Simulation summary

- non-crystalline GeSe, reaction Ge-Ge + NH3 → Ge-NH2 + H-Ge of one molecule with one Ge-Ge bond, for a typical Ge–Ge bond of 2.64 Å, with 2 Se and 1 Ge neighbors on the attacked atom and 2 Se and 2 Ge on the leaving atom, whose other bonds make angles of 109°, 111° and 131° with this bond: r2SCAN+rVV10 (remark: a learned potential made the glass; includes a lasting rearrangement of the glass) zero-point energy correction to the pre-reaction complex energy (relative to the free gas and the empty glass) 0.12 eV
- AlI$_3$(a) → AlI$_2$(a) + I(a) on Al-terminated Al$_3$Ti(110) predosed to a coverage of 8.6 Br atoms/nm², lateral cell area: 1.4 nm²: harmonic transition-state theory on r2SCAN+rVV10//rev-vdW-DF2 (remark: the same calculation in rev-vdW-DF2 missed its lab check on clean surfaces' barriers; the layer has a lower arrangement that the search missed; the surface itself rearranges; counts from the reactant's rearranged layer; the top may be too high, as its layer is in a higher form than the reactant's; may include a further rebuilding of the surface; may be too fast, as any rise to the separated fragments isn't counted) common logarithm of the reaction probability per surface collision from the gas phase at 300 °C, layer blocking not included -11.4
- HCl-loaded (2.0 per nm²) GaN(10$\bar{1}$0) with one OH bound to each top Ga and one H bound to each top N, A = 0.99 nm² per surface cell: HSE06//r2SCAN+rVV10 HOMO level of the slab's upper half relative to vacuum -7.50 eV, conduction band minimum of the slab's upper half relative to vacuum -3.65 eV
- AlH(CH$_3$)$_2$* dissociation to Al(CH$_3$)$_2$* and H* on the Al/Rh-terminated RhAl(110) surface at a preadsorbed CH$_3$ coverage of 7.9 nm⁻², lateral cell area: 1.01 nm²: optB88-vdW//rev-vdW-DF2 (remark: the same calculation in rev-vdW-DF2 missed its lab check on clean surfaces' barriers; the surface itself rearranges; the layer rearranges into a higher form than its reference, and a lower one may exist; it binds differently on the clean surface; the clean surface's value is doubtful) ΔΔE_TS (covered − clean, each vs. gas phase) 1.97 eV
- adsorbate-free Ir (111) facet, O atom (bonded to 3 Ir of the surface) of the adsorbed product of the step OMe* → O* + CH3* (earlier: OMe is adsorbed alone), coverage 0.98 × 10¹⁴ cm⁻²: r2SCAN+rVV10 (remark: the product may have lower forms) min. O-Ir bond length (to surface) 2.03 angstrom, O-Ir bond length to surface (max) 2.04 angstrom, height h above the top non-H atom of the adsorbate-free slab 1.3 angstrom
- amorphous Ga-Zn mixed oxide with a molar Ga-to-Zn ratio of 2:1, O atom (bonded to 2 Ga and 1 Zn; 3.36 Å from the defect) at interstitial H (charge -1; as H on metal; nearest metals Ga at 1.7 Å, Ga at 1.8 Å, Zn at 2.7 Å, Zn at 3.0 Å and Ga at 3.1 Å): DFT (r2SCAN) (remark: such values missed their lab check; a learned potential made the glass; usually not the lowest form at this charge) ¹⁷O quadrupolar coupling constant C_Q 5.77 MHz, quadrupole asymmetry parameter η 0.48
- HfZrO$_4$ (HZO) (Pc), lanthanum substituting for hafnium, overall spin moment 2 μB when the defect charge is +1, 1 μB when it is 0: DFT (r2SCAN) (remark: the same atoms are lower as another defect; the host itself traps this carrier about as well; this method missed its lab check) (+/0) donor level above the valence band 0.05 eV, (+/0) donor level below the conduction band 4.42 eV
- hydroxylated monoclinic HfO2(001), with 7.6 bridging OH per nm², O atom (bonded to N, and to Hf of the surface) of intact adsorbed N2O, coverage 0.95 per nm²: r2SCAN on r2SCAN+rVV10 geometries Q$_{Bader}$ of O (ground state) -0.41 e
- alpha-Al2O3 (R-3c), Hf on Al's site next to a vacancy of Al, charge -3, spin 1/2, about C1 symmetry, nucleus: Al with 6 O at 1.81 to 2.00 Å, 3.42 Å from the atom with the most spin: DD-PBE0 on HSE06 geometries (remark: the isotropic part lacks core polarization) a$_{iso}$(²⁷Al) 19.4 MHz, ²⁷Al anisotropic hyperfine constant b (A∥ = a + 2b) 0.86 MHz
- reaction of HOCl with Si(OH)$_2$(SiH$_3$)$_2$ in water to give HCl and Si(OH)$_2$(SiH$_3$)(OSiH$_3$), in pure water, 1 M undissociated molecules, continuum solvation only: ωB97M-V/SMD//B3LYP-D4 (remark: checked against only a few measurements) reaction free energy at 25 °C -461.3 kJ mol⁻¹, Δ$_r$E (electronic) -466.3 kJ mol⁻¹
- amorphous In-Ga-Zn oxide (In:Ga:Zn = 1:2:1), O atom (neighbours Ga at 1.82 Å (which has 4 O), Ga at 1.87 Å (4 O), In at 2.27 Å (6 O); 2.66 Å from the defect) at an O vacancy (charge +2; the missing O was bonded to 2 Ga and 1 Zn; nearest metals Ga at 2.5 Å, Zn at 2.7 Å, Ga at 2.7 Å, Ga at 2.9 Å and Ga at 3.1 Å), 1 eV broadening, energy scale calibrated to ZnO's measured peak: r2SCAN with a full core hole (remark: such values missed their lab check; a learned potential made the glass) leading-edge position of the O K-edge XAS at σ$_{abs}$ = 0.25 Mb 532.32 eV, center of mass of the O K-edge XAS spectrum between 528 and 548 eV 538.15 eV, O K-edge XANES peak energy (peak 1 of 2) 534.0 eV, energy of the 2nd of 2 maxima in the oxygen K-edge X-ray absorption spectrum 537.3 eV
- hydroxylated monoclinic ZrO2(-111), with 4.5 bridging OH per nm², surface Zr atom (bonded to 6 O, and to O of the adsorbate; 1.7 Å below the adsorbate-free surface's top heavy atom) beside intact adsorbed acetone, coverage 0.75 per nm²: PBEsol ΔSCF on r2SCAN+rVV10 geometries (remark: its lab check passed, but had no case like this; a bond of the surface opens; less sure for a transition metal in a compound) Zr 3d5/2 binding energy shift relative to the substrate peak -0.12 eV